Calculated properties

* InAlP2 (R3m), -2.4% uniaxial strain along [11-20]: DFT (LDA) directional harmonic mean hole mass ⟨1/m_h*⟩⁻¹ 0.257 m_0, strain energy per atom 4.428 meV per atom, stress along the uniaxial loading direction (positive for tension) -2.666 GPa
* GeO4Si (Cmmm, no. 65): DFT-PBEsol directional harmonic mean hole mass ⟨1/m_h*⟩⁻¹ 1.272 m_0
* S8Sn3Zr, two-dimensional (2D) nanosheet, ΔL/L_0 = +1.5% along the in-plane direction orthogonal to a shortest lattice vector, other dimensions clamped: DFT-PBE directional harmonic mean hole mass ⟨1/m_h*⟩⁻¹ 0.380 m_0, strain energy per atom 1.381 meV per atom, uniaxial stress (tension positive) 0.890 N/m
* BaO6PbZr2 (Pmm2, no. 25), ε_biax = +3% in the (001) plane: vdW-DF (remark: doubtful) directional harmonic mean hole mass ⟨1/m_h*⟩⁻¹ 1.681 m_0
* AlGa2O6Sc (Cm, no. 8), ε_biax = +0.75% in the (100) plane: LAK (remark: doubtful) directional harmonic mean hole mass ⟨1/m_h*⟩⁻¹ 2.487 m_0
* Mg3HgSTe3 (Pmm2), +1% uniaxial strain along [100]: DFT-PBEsol directional harmonic mean hole mass ⟨1/m_h*⟩⁻¹ 0.317 m_0, strain energy per atom 0.342 meV per atom, stress along the uniaxial loading direction (positive for tension) 0.354 GPa
* GaInO4Zn (R3m, no. 160), ε_biax = -1.5% in the (0001) plane: DFT (r2SCAN) (remark: doubtful) directional harmonic mean hole mass ⟨1/m_h*⟩⁻¹ 1.200 m_0
* HfWO5 (Pmc21): DFT (r2SCAN) (remark: doubtful) directional harmonic mean hole mass ⟨1/m_h*⟩⁻¹ 3.200 m_0
* Janus SSeSn: PBE+D3(BJ) directional harmonic mean hole mass ⟨1/m_h*⟩⁻¹ 0.697 m_0
* AlB3N3P (Pmm2, no. 25), at a pressure of 4.5 GPa: DFT (LDA) (remark: doubtful) directional harmonic mean hole mass ⟨1/m_h*⟩⁻¹ 0.462 m_0
* GaP, ε_biax = -2% in the (110) plane: revPBE directional harmonic mean hole mass ⟨1/m_h*⟩⁻¹ 0.232 m_0; vs expt.: unstrained GaP (F-43m): hole mass = 0.67 m_e (300 K)
* 6H-CSi (P63mc, no. 186), -0.5% [11-20] uniaxial strain: DFT-PBE directional harmonic mean hole mass ⟨1/m_h*⟩⁻¹ 0.618 m_0, strain energy per atom 0.386 meV per atom, stress along the uniaxial loading direction (positive for tension) -2.308 GPa; vs expt.: unstrained CSi (6H, P63mc): hole mass = 1 m_e (single overall value)
* BeCd4Te8Zn3 (Pm, no. 6), ε_biax = +2% in the (100) plane: DFT (r2SCAN) directional harmonic mean hole mass ⟨1/m_h*⟩⁻¹ 0.327 m_0
* β-quartz GeO2: r²SCAN+rVV10 (remark: doubtful) directional harmonic mean hole mass ⟨1/m_h*⟩⁻¹ 3.460 m_0
* alpha-N4Si3: GFN1-xTB (tight binding) (remark: doubtful) directional harmonic mean hole mass ⟨1/m_h*⟩⁻¹ 2.507 m_0
* Sr3SO6, sheet: DFT (LDA) (remark: doubtful) directional harmonic mean hole mass ⟨1/m_h*⟩⁻¹ 1.450 m_0